According to HSE06, LaYO3 in P3m1 (-2.25% biaxial strain in the (0001) plane, other dimensions held) has a theoretical E_g of 5.64 eV.
At the PBEsol level, MgGa₂SiN₄ in I-42m, no. 121 ((001) biaxial strain, ε = +1.5%) shows a theoretical E_g of 2.65 eV.
At the HISS level, B₂AsP in P-4m2, no. 115 shows a theoretical E_g of 2.15 eV.
At the r2SCAN+SOC level, BaSr₂Pb₃S₆ in C2/m, no. 12 (fixed BaCa₂Pb₃S₆ cell) shows a theoretical E_g of 1.70 eV.